According to r²SCAN, Ag2Ni2Cd3Sn3 (Pm) has a DOS near E_F (about ±0.4 eV) of 0.316 states/eV per atom. According to PBE, N substituting for O (site 1 of 10) in Ta3SbO10 (Pm) (10% N-doped) has a net spin magnetisation per cell of 1 μ_B.